Simulation summary

## Sr<sub>4</sub>Ag (space group Pm-3m), neutral missing Ag atom, 35-atom simulation cell
r2SCAN results
mean radial displacement of the defect's first coordination shell (positive outward): -0.056 Å
maximum displacement of a host atom from its unrelaxed position: 0.056 Å